Calculated properties

[r2SCAN+rVV10] non-crystalline Si0.5K0.29Mg0.21O1.355 (remark: a learned potential made the glass): density ρ = 2.418 g/cm^3, Young's modulus = 50.9 GPa, average cation CN = 4.85, mean bond distance = 2.183 angstrom, formation energy relative to the pure elements = -2.85 eV atom⁻¹
[r2SCAN+rVV10] non-crystalline Bi0.4Ta0.12Te0.48O1.86 (remark: a learned potential made the glass): density ρ = 7.103 g/cm^3, Young's modulus = 50.4 GPa, average cation CN = 4.94, mean bond distance = 2.154 angstrom, formation energy relative to the pure elements = -1.50 eV atom⁻¹
[r2SCAN with HSE06's shift] amorphous Si73Al21P6 oxide (remark: a learned potential made the glass): calculated optical band gap (Tauc) = 6.95 eV, refractive index at 633 nm = 1.496
[r2SCAN+rVV10] non-crystalline Nb0.78La0.22O2.28 (remark: a learned potential made the glass): density ρ = 4.943 g/cm^3, Young's modulus = 82.4 GPa, average cation CN = 6.17, mean bond distance = 2.122 angstrom, formation energy relative to the pure elements = -3.08 eV atom⁻¹
[r2SCAN+rVV10] amorphous Hf36Sc36Al28 oxide (remark: a learned potential made the glass): density ρ = 6.033 g/cm^3, Young's modulus = 147 GPa, average cation CN = 5.68, mean bond distance = 2.036 angstrom, formation energy relative to the pure elements = -3.62 eV atom⁻¹
[r2SCAN with HSE06's shift] non-crystalline LaYOxNy (La:Y = 79:21, O:N = 75:25) (remark: a learned potential made the glass): calculated optical band gap (Tauc) = 2.97 eV, refractive index at 633 nm = 2.282
[HSE] non-crystalline Ge0.24Si0.16Se0.6 (remark: a learned potential made the glass): calculated band gap excluding tail states = 2.47 eV
[r2SCAN with HSE06's shift] amorphous As50Sb12Se38 (remark: a learned potential made the glass; this method failed a lab check: Tauc gap, between like materials): calculated optical band gap (Tauc) = 1.08 eV
[r²SCAN] amorphous Hf43Si40La17 oxynitride with 18% N (remark: a learned potential made the glass): static k value = 14.1
[r2SCAN+rVV10] amorphous B53H26Si14O7 at 2.177 g/cm³ (remark: a learned potential made the glass): Young's modulus = 162 GPa, average coordination number = 5.12, mean bond distance = 1.828 angstrom, formation energy relative to the pure elements = -0.0992 eV atom⁻¹, scalar pressure = 4.4 GPa
[r²SCAN] amorphous Sb37Ge14S49 (remark: a learned potential made the glass): static k value = 20.2
[r2SCAN+rVV10] non-crystalline Al0.48Zr0.35Hf0.17O1.76 (remark: a learned potential made the glass): density ρ = 5.291 g/cm^3, Young's modulus = 147 GPa, average cation CN = 5.52, mean bond distance = 1.995 angstrom, formation energy relative to the pure elements = -3.47 eV atom⁻¹
[r²SCAN] non-crystalline Ge0.06As0.19S0.75 (remark: a learned potential made the glass): static k value = 6.53
[r2SCAN with HSE06's shift] non-crystalline B0.31Si0.3Zn0.27Al0.12O1.515 (remark: a learned potential made the glass): calculated optical band gap (Tauc) = 4.95 eV, refractive index at 633 nm = 1.596
[r2SCAN with HSE06's shift] non-crystalline Al0.71Mg0.2Y0.09O1.4 (remark: a learned potential made the glass): calculated optical band gap (Tauc) = 5.33 eV, refractive index at 633 nm = 1.692
[r²SCAN] amorphous Ge5S76Se19 (remark: a learned potential made the glass): static k value = 5.14
[r2SCAN+rVV10] non-crystalline Si0.61Al0.31Ti0.08O1.845 (remark: a learned potential made the glass): density ρ = 2.546 g/cm^3, Young's modulus = 76.2 GPa, average cation CN = 4.08, mean bond distance = 1.687 angstrom, formation energy relative to the pure elements = -3.02 eV atom⁻¹
[r2SCAN+rVV10] non-crystalline Al0.54Mg0.24Si0.17B0.05O1.465 (remark: a learned potential made the glass): density ρ = 2.924 g/cm^3, Young's modulus = 125 GPa, average cation CN = 4.47, mean bond distance = 1.823 angstrom, formation energy relative to the pure elements = -3.09 eV atom⁻¹
[r²SCAN] amorphous W67Si33 (remark: a learned potential made the glass): density ρ = 14.58 g/cm^3, average coordination number = 12.3, mean bond distance = 2.788 angstrom, formation energy relative to the pure elements = 0.132 eV atom⁻¹
[r2SCAN with HSE06's shift] non-crystalline Sn0.52Ge0.3In0.18O1.91 (remark: a learned potential made the glass): refractive index at 633 nm = 2.019
[r2SCAN+rVV10] non-crystalline Ge0.09Sb0.21Se0.7 (remark: a learned potential made the glass): density ρ = 4.755 g/cm^3, Young's modulus = 17.4 GPa, average coordination number = 2.45, mean bond distance = 2.517 angstrom, formation energy relative to the pure elements = -0.133 eV atom⁻¹
[r2SCAN with HSE06's shift] non-crystalline Hf0.94Si0.06O2 (remark: a learned potential made the glass): calculated optical band gap (Tauc) = 5.54 eV, refractive index at 633 nm = 2.052
[r2SCAN+rVV10] non-crystalline SiAlOxNy (Si:Al = 78:22, O:N = 79:21) (remark: a learned potential made the glass): density ρ = 2.598 g/cm^3, Young's modulus = 115 GPa, average cation CN = 4.02, mean bond distance = 1.683 angstrom, formation energy relative to the pure elements = -2.52 eV atom⁻¹
[r2SCAN with HSE06's shift] non-crystalline Ta0.77Zr0.23O2.385 (remark: a learned potential made the glass): calculated optical band gap (Tauc) = 4.64 eV, refractive index at 633 nm = 2.123
[r2SCAN with HSE06's shift] amorphous Al50Ba50 oxide (remark: a learned potential made the glass): calculated optical band gap (Tauc) = 4.81 eV, refractive index at 633 nm = 1.763
[r²SCAN] non-crystalline In0.8Si0.13Zn0.07O1.53 (remark: a learned potential made the glass): static k value = 14.5
[r2SCAN with HSE06's shift] non-crystalline Ti0.9Nb0.1O2.05 (remark: a learned potential made the glass): calculated optical band gap (Tauc) = 4.02 eV, refractive index at 633 nm = 2.422
[r2SCAN with HSE06's shift] amorphous Zr65Ga19Ta16 oxide (remark: a learned potential made the glass): calculated optical band gap (Tauc) = 4.93 eV, refractive index at 633 nm = 2.169
[r2SCAN with HSE06's shift] non-crystalline ZrBaOxNy (Zr:Ba = 75:25, O:N = 87:13) (remark: a learned potential made the glass): calculated optical band gap (Tauc) = 3.90 eV, refractive index at 633 nm = 2.168
[r²SCAN] amorphous Fe70P18Si7B5 (remark: a learned potential made the glass): density ρ = 6.829 g/cm^3, average coordination number = 11.7, mean bond distance = 2.516 angstrom, formation energy relative to the pure elements = -0.121 eV atom⁻¹
[r²SCAN] non-crystalline Ge0.18As0.45Te0.37 (remark: a learned potential made the glass): static k value = 19.7
[r²SCAN] non-crystalline Al0.85Y0.15O1.5 (remark: a learned potential made the glass): static k value = 9.57